Simulation summary

compound & case & functional & remark & result \\
\hline
glassy TiSi2O6 & reaction Ti-O + NH3 → Ti-NH2 + H-O of one molecule with one Ti-O bond, one typical bond, r = 1.93 Å, θ(Ti–O–Ti) = 92°/128° to it, nearest neighbors of attacked Ti: 5 O, of leaving O: 3 Ti & transition-state theory on r2SCAN+rVV10 & not checked against measurements; a learned potential made the glass; other bonds change too; may be several orders of magnitude too high; the search is unsure in glasses with a metal; no tunnelling or back reaction & log10 per-bond rate (s⁻¹, equilibrated with 1 bar of gas, 25 °C) -23.1 \\
a-Si:H with 10 at.% H (H12Si108 model) & reaction Si-Si + H2S → Si-SH + H-Si of one molecule with one Si-Si bond, at one 2.45 Å bond picked for a low product, with the attacked Si bonded to 1 H and 3 Si, and the leaving Si to 4 Si at angles of 109°, 119° and 122° to the bond & transition-state theory on r2SCAN+rVV10 & not checked against measurements; a learned potential made the glass; other bonds change too; some cells of the glass have a lower form; no tunnelling or back reaction & log10 per-bond rate (s⁻¹, equilibrated with 1 bar of gas, 400 °C) -3.4; log10 per-bond rate (s⁻¹, equilibrated with 1 bar of gas, 900 °C) 0.7 \\
glassy Al3O3N & reaction Al-O + NH3 → Al-NH2 + H-O of one molecule with one Al-O bond, one representative 1.86 Å bond, attacked Al coordinated by 5 O and 1 N, leaving O by 3 Al at 129° and 140° to that bond & transition-state theory on r2SCAN+rVV10 & not checked against measurements; a learned potential made the glass; other bonds change too; the search is unsure in glasses with a metal; rough, as the saddle's unstable mode wasn't resolved; includes a lasting rearrangement of the glass; no tunnelling or back reaction & log10 per-bond rate (s⁻¹, equilibrated with 1 bar of gas, 400 °C) -22.7; log10 per-bond rate (s⁻¹, equilibrated with 1 bar of gas, 900 °C) -11.4 \\